{"formula": "Cs2V5O13", "sg": "I4mm", "case": "bands: r2scan", "xc": "r²SCAN", "frontier d-band width W [eV]": 0.59, "largest hopping integral in the frontier d bands [eV]": 0.070, "spread in frontier d-orbital energies ε_d [eV]": 0.00}
{"formula": "yttrium ruthenate pyrochlore", "case": "bands: r2scan", "xc": "r²SCAN", "frontier d-band width W [eV]": 2.01, "largest hopping integral in the frontier d bands [eV]": 0.243, "spread in frontier d-orbital energies ε_d [eV]": 0.22}